Simulation summary

r²SCAN+U run on Mg2FeNbO6 (magnesium iron niobium oxide) (R3) finished: net moment = 0.00 μB per atom